Q: What does rev-vdW-DF2 give for an ordered monolayer of the carboxylic acid C12H24O3 (R-COOH → RCOO* + H*, R = 11-hydroxyundecyl, H* on a surface anion) on uncovered (110) surface of TiO2 with the rutile structure (remark: not checked against measurements; sensitive to the slab's thickness; a small difference, which magnifies errors; at one density or more, not every molecule is bonded to the surface; at one density or more, protons moved, so the layer isn't quite the equation's product)?
A: The reaction energy per added molecule (on going from 3.49 to 5.23 per nm², negative if favourable) is -1.9 eV.